DFT results

Ag<sub>2</sub>Pd<sub>3</sub>Mg in P-3m1, No. 164 by RPA@r2SCAN -> formation energy per atom -0.3 eV atom⁻¹
ZrTiSi in P-62m by BLYP -> density of states within about 0.2 eV of the Fermi energy 0.809 states/eV per atom
NiZr<sub>3</sub>N in Cmcm, No. 63 by hybrid DFT (HSE06) -> formation energy per atom -1.0 eV atom⁻¹
CdTl4Sb4Se in R3m by vdW-DF2 -> formation energy per atom 0.0 eV atom⁻¹